Calculations on a V_{Cd}^{0} center in NiCdC2O6 (R-3) (40-site supercell) with SOGGA yield a net spin moment of the cell of 5.999 μB and a largest spin moment on one atom of 1.517 μB.
Calculations on Sc substituting for Zr (site 2 of 2) in Hf2Zr3CrN6 (P-3m1) (1 in 9) with r²SCAN (remark: doubtful) yield a net spin moment of the cell of 6.13 μB.
Calculations on a neutral Mo vacancy in RbInMo2O8 (P-3m1) (36-atom cell) with r²SCAN+rVV10 yield a net spin moment of the cell of 6 μB and a largest spin moment on one atom of 1.765 μB.
With GGA-PBEsol, we obtain for an As_{S} center (site 5 of 6) in PtZrHfS6 (P3m1) (1 in every 24 substituted) a net spin moment of the cell of 0.924 μB and a largest spin moment on one atom of 0.275 μB.
Calculations on a Mg_{Si} center (site 4 of 5) in 15R-SiC (1 in every 35 substituted) with r²SCAN yield a net spin moment of the cell of 2 μB and a largest spin moment on one atom of 0.335 μB.
Calculations on a P_{O} center in In2BaO4 (I41/amd) (1 in every 16 substituted) with mBEEF yield a net spin moment of the cell of 1 μB and a largest spin moment on one atom of 0.322 μB.
With r²SCAN+rVV10, we obtain for an In_{Ge}^{0} center in In2CdGeO6 (R3) (40-site supercell) a net spin moment of the cell of 1 μB and a largest spin moment on one atom of 0.091 μB.
Calculations on a S_{O} center (2-fold site) in V2Ni2O7 (C2/m) (1 in every 21 substituted) with r²SCAN+rVV10 yield a net spin moment of the cell of 12 μB and a largest spin moment on one atom of 1.674 μB.
With HSE06, we obtain for an As_{Se} center in CoK5SeO2 (P4/mmm) (1 in every 4 substituted) a net spin moment of the cell of 9 μB and a largest spin moment on one atom of 1.869 μB.
Calculations on a Cu_{i}^{0} center in V2CoK2O7 (P-421m) (24-site supercell) with LDA+U yield a net spin moment of the cell of 7 μB and a largest spin moment on one atom of 2.606 μB.
With r²SCAN, we obtain for a Pt_{W} center in hexagonal WO3 (P6/mmm) (doped with 16.7% platinum) a net spin moment of the cell of 2 μB and a largest spin moment on one atom of 0.535 μB.
With r²SCAN, we obtain for a V_{Zn}^{0} center in AlCr3Zn2Se8 (R-3m) (28-site supercell) (remark: doubtful: the moment doesn't fit the electron count, so bands are partly filled on this k-mesh) a net spin moment of the cell of 16.47 μB and a largest spin moment on one atom of 3.019 μB.
With GGA-PBEsol, we obtain for a Ta_{Cu} center in 2H delafossite AlCuO2 (doped with 12.5% tantalum) (remark: doubtful: the moment doesn't fit the electron count, so bands are partly filled on this k-mesh) a net spin moment of the cell of 1.84 μB and a largest spin moment on one atom of 0.485 μB.
Calculations on a V_{K}^{0} center in KRb2At3 (P-3m1) (24-site supercell) with LDA (remark: doubtful: the moment doesn't fit the electron count, so bands are partly filled on this k-mesh) yield a net spin moment of the cell of 0.898 μB and a largest spin moment on one atom of 0.137 μB.
Calculations on a neutral Cl vacancy in Rb2PdF2Cl2 (Pmm2) (28-atom cell) with optPBE-vdW yield a net spin moment of the cell of 0.999 μB and a largest spin moment on one atom of 0.687 μB.
Calculations on a neutral Sr vacancy in Sr2MnFeO6 (P4/mmm) (40-atom cell) with HSE12s yield a net spin moment of the cell of 26.02 μB and a largest spin moment on one atom of 3.670 μB.
Calculations on Na substituting for Mg (next to 1 S and 3 Se) in MgCdSSe (Cm) (1 in 8) with r²SCAN+D3(BJ)-ATM (remark: doubtful: the moment doesn't fit the electron count, so bands are partly filled on this k-mesh) yield a net spin moment of the cell of 0.840 μB and a largest spin moment on one atom of 0.210 μB.
Calculations on N substituting for O in AmO2 (Fm-3m) (1 in 16) with r²SCAN yield a net spin moment of the cell of 39 μB and a largest spin moment on one atom of 4.851 μB.
With r²SCAN, we obtain for a V_{Al}^{0} center in Al2S3 (I41md) (40-site supercell) a net spin moment of the cell of 1 μB and a largest spin moment on one atom of 0.333 μB.
With SCAN+rVV10, we obtain for a Ru_{V} center in trirutile VTa2O6 (1 in every 4 substituted) (remark: not the ground state) a net spin moment of the cell of 9 μB and a largest spin moment on one atom of 2.446 μB.
Calculations on a neutral F interstitial in SrPtWO6 (P312) (27-atom cell) with optB86b-vdW yield a net spin moment of the cell of 1 μB and a largest spin moment on one atom of 0.342 μB.
With GGA-PBEsol, we obtain for a Li_{Si} center in β-Si3N4 (1 in every 18 substituted) (remark: doubtful: the moment doesn't fit the electron count, so bands are partly filled on this k-mesh) a net spin moment of the cell of 1.672 μB and a largest spin moment on one atom of 0.432 μB.
With GGA-PBEsol, we obtain for a V_{Sc}^{0} center (site 4 of 4) in GaInSc4N6 (Pmm2) (24-site supercell) (remark: doubtful: the moment doesn't fit the electron count, so bands are partly filled on this k-mesh) a net spin moment of the cell of 0.541 μB and a largest spin moment on one atom of 0.129 μB.
With HSE06, we obtain for a Ge_{As} center (site 4 of 7) in Al2In6As7Sb (P3m1) (doped with 3.57% germanium) (remark: doubtful) a net spin moment of the cell of 0.000 μB and a largest spin moment on one atom of 0.055 μB.
Calculations on Y substituting for Ca in CaCl2 (P42/mnm) (1 in 8) with rMS-RPBEl yield a net spin moment of the cell of 0.999 μB and a largest spin moment on one atom of 0.634 μB.
Calculations on a N_{O} center (site 1 of 4) in Zn3MgO4 (Pmc21) (doped with 6.25% nitrogen) with r²SCAN yield a net spin moment of the cell of 1 μB and a largest spin moment on one atom of 0.636 μB.
Calculations on Sn substituting for V (10-fold site) in SrV3O7 (Pmmn) (1 in 12) with r²SCAN yield a net spin moment of the cell of 11 μB and a largest spin moment on one atom of 0.780 μB.
Calculations on Er substituting for Sn in Ti2Sn (P63/mmc) (25% Er) with r²SCAN+SOC yield a net spin moment of the cell of 2.907 μB, a largest spin moment on one atom of 2.816 μB and a largest orbital moment on one atom, in size of 0.782 μB.
Calculations on an Al_{Pt} center (site 1 of 5) in Pt14MnNb (P4/mmm) (1 in every 28 substituted) with optPBE-vdW (remark: doubtful) yield a net spin moment of the cell of 8.508 μB.
With GGA-PBEsol, we obtain for a Ta_{Mg} center in karrooite (Ti2MgO5) (Cmcm) (1 in every 6 substituted) (remark: doubtful) a net spin moment of the cell of 1 μB.
Calculations on a Na_{Ga} center in zincblende GaP (F-43m) (doped with 6.25% sodium) with GGA-PBEsol (remark: doubtful: the moment doesn't fit the electron count, so bands are partly filled on this k-mesh) yield a net spin moment of the cell of 0.889 μB and a largest spin moment on one atom of 0.088 μB.
Calculations on a Fe_{Zn} center in wurtzite-stannite ZnCu2SiSe4 (1 in every 4 substituted) with LDA yield a net spin moment of the cell of 4 μB and a largest spin moment on one atom of 3.015 μB.